formula	symmetry	system	method	remark	result
ordered GeS₀.₂₅Se₀.₇₅	P-1, triclinic	-	rev-vdW-DF2	-	hole mass (harmonic mean over directions) 0.425 m_e; energy relative to the Pm order -0.653 meV/atom
AlBNP	P3m1, trigonal	-2% biaxial strain in the (0001) plane	DFT (PBE)	-	hole mass (harmonic mean over directions) 0.394 m_e; energy relative to the unstrained cell 13.16 meV/atom; mean in-plane stress, positive in tension -9.235 GPa
ordered SbOCl₀.₅Br₀.₅	-	sheet	DFT (PBEsol)	doubtful	hole mass (harmonic mean over directions) 0.672 m_e
GaAlO₃	Cm, monoclinic	-3% biaxial strain in the (001) plane, other dimensions held	DFT (PBE)	-	hole mass (harmonic mean over directions) 2.671 m_e; energy relative to the unstrained cell 24.74 meV/atom; mean in-plane stress, positive in tension -12.94 GPa